Computed values

rev-vdW-DF2 predicts that AlCl2 on Al/Co-terminated CoAl(110) with 5.5 preadsorbed P atoms/nm² (cell cross-section 0.91 nm^2) (remark: the program warned about an electronic state) has a minimum adsorbate–surface Al–Co distance of 2.47 Å, a shortest Al-Al bond length at the adsorbate/surface interface of 2.83 Å, a minimum adsorbate–surface Al–P distance of 2.89 Å and a d_max(Al-Cl) within the adsorbate of 2.17 Å.